DFT results

crystal, symmetry, theory, DOS at E_F with SOC [per eV per atom], cohesive energy with SOC [eV/atom]
Sc3Ir2Si4, Pnma, r2SCAN, 0.37, 5.85
Rh7Ir5, Cmmm, r2SCAN, 1.09, 5.76